| Formula | Symmetry | System | Functional | Result | measured |
|---|---|---|---|---|---|
| TaZnCN | P3m1 | - | r2SCAN meta-GGA | average volume per atom 11.6 Å³/atom | - |
| CaBi2O4 | R-3m | (0001) surface | r2SCAN+U | surface energy σ 0.04 J m⁻² | - |
| Pt<sub>17</sub>Ge<sub>9</sub> | Amm2 | - | r2SCAN meta-GGA | enthalpy of formation -0.36 eV atom⁻¹ | - |
| Sm<sub>6</sub>Os<sub>5</sub>Be<sub>7</sub> (21-30) surface | P6<sub>3</sub>/mcm | - | r2SCAN meta-GGA | vacuum work function 2.91 eV | - |
| Ge<sub>3</sub>SiO<sub>8</sub> | I-42m | - | HSE06 hybrid DFT | calculated smallest valence-to-conduction band separation at the same k-point 5.05 eV; calculated E<sub>g</sub> (with SOC) 4.82 eV | - |
| AgInSi2O6 | C2/c | (22-1) surface | r2SCAN meta-GGA | surface energy σ 1.04 J m⁻² | - |
| Mg<sub>2</sub>Ta<sub>2</sub>V<sub>2</sub>O<sub>9</sub> | P-3c1 | ion: Cu, by: interstitial, directions: 1 | r2SCAN (on a learned potential's structures, which DFT didn't relax again where its forces were small, with any size correction from that potential's own relaxations) | copper interstitial migration energy along the most favorable pathway 1.94 eV | - |
| ScInSe<sub>3</sub> (0 1 0) surface | Cmc2<sub>1</sub> | - | r2SCAN+rVV10 | surface energy σ 0.13 J m⁻² | - |
| RhCu<sub>3</sub>H | P3m1 | - | DFT-LDA | bulk modulus K 204 GPa | - |
| NaMn<sub>3</sub>Ir<sub>2</sub>As | P4/nmm | - | r2SCAN meta-GGA | average volume per atom 16.0 Å³/atom | - |
| PbCu<sub>2</sub>SiS<sub>4</sub> | Pmn2<sub>1</sub> | - | HSE06 hybrid DFT | magnetization M 0.00 Bohr magnetons per atom | - |
| Mg<sub>3</sub>ZnO<sub>4</sub> | C2/m | - | an optimally tuned hybrid with spin-orbit coupling | calculated band gap 5.91 eV | - |
| Cs<sub>2</sub>Mg<sub>15</sub>H<sub>32</sub> | C2/m | - | r2SCAN+rVV10 | enthalpy of formation -0.27 eV atom⁻¹ | - |
| WTcIr<sub>2</sub> | Cmcm | - | r2SCAN, from the Fermi surface | mean plasma frequency 5.26 eV | - |
| CaGeN<sub>2</sub> | P3m1 | - | HSE06 hybrid DFT | enthalpy of formation -0.29 eV atom⁻¹ | - |
| Mg<sub>2</sub>GaGe<sub>2</sub>P<sub>5</sub> | C222<sub>1</sub> | - | HSE06 hybrid DFT | calculated smallest valence-to-conduction band separation at the same k-point 2.21 eV; calculated E<sub>g</sub> (with SOC) 2.07 eV | - |
| NiTi<sub>2</sub>O<sub>6</sub> | P4<sub>2</sub>/mnm | - | r2SCAN meta-GGA | enthalpy of formation -2.42 eV atom⁻¹ | - |
| BiO(HCO<sub>3</sub>) | C2/m | - | r2SCAN+rVV10 | bulk modulus K 76 GPa | - |
| Li<sub>3</sub>IrPd<sub>4</sub>Zn<sub>4</sub>In<sub>4</sub> (3 3 1) surface | Fm-3m | - | r2SCAN+rVV10 | surface energy σ 1.20 J m⁻² | - |
| Sc<sub>4</sub>Sn<sub>3</sub>O<sub>12</sub> | P-1 | - | r2SCAN meta-GGA | theoretical density 5.48 g/cc; decomposition energy ΔE<sub>d</sub> (compound minus competing phases) 29 meV per atom; cohesive energy per atom 6.04 eV atom⁻¹ | - |
| MgTa<sub>6</sub>O<sub>16</sub> | Pm | - | r2SCAN meta-GGA | bulk modulus K 239 GPa | - |
| Ru2TbP(010) surface | Pnma, #62 | - | r2SCAN meta-GGA | surface energy σ 1.61 J m⁻² | - |
| CoAl<sub>2</sub>O<sub>4</sub> spinel | - | - | r2SCAN+U | enthalpy of formation -2.83 eV atom⁻¹ | formation enthalpy = -1947 kJ/mol (298 K) |
| HfZrO<sub>4</sub> | P-4m2 | - | HSE06 hybrid DFT | calculated band gap 5.97 eV | - |
| SrNiIn<sub>4</sub> (1 0 0) surface | Cmcm | spin-unpolarized | r2SCAN meta-GGA | vacuum work function 3.80 eV | - |
| TaMo<sub>2</sub>Te<sub>4</sub> | P-1 | - | r2SCAN meta-GGA | enthalpy of formation -0.30 eV atom⁻¹ | - |
| TlMg<sub>4</sub>Te<sub>30</sub>O<sub>65</sub> | P1 | - | r2SCAN meta-GGA | enthalpy of formation -1.22 eV atom⁻¹ | - |
| CuNi<sub>3</sub>As<sub>8</sub>O<sub>16</sub> | C222 | - | r2SCAN meta-GGA | modulus of rigidity (G) 27 GPa; Young's modulus 72 GPa | - |
| cubic spinel Zn2GeO4 | Fd-3m | - | HSE06 hybrid DFT | calculated band gap 3.47 eV | Zn2GeO4 (R-3): band gap = 4.68 eV |
| MgAl<sub>2</sub>Se<sub>4</sub> | R-3m | - | the study of doping limits (r2SCAN+rVV10, against HSE06's band edges) | p-type Fermi-level pinning energy above the valence-band maximum 0.62 eV; n-type dopability limit below the conduction-band minimum (CBM) 0.45 eV; min(n-type doping limit below CBM, p-type doping limit above VBM) 0.45 eV | - |
| ScHfO<sub>3</sub>(OH) | P2<sub>1</sub>/c | - | r2SCAN meta-GGA | average volume per atom 10.0 Å³/atom | - |
| MnGeO<sub>4</sub> (1 1 0) surface | Cmmm | on: cation | r2SCAN meta-GGA | cation-site NH<sub>3</sub> adsorption energy -1.40 eV | - |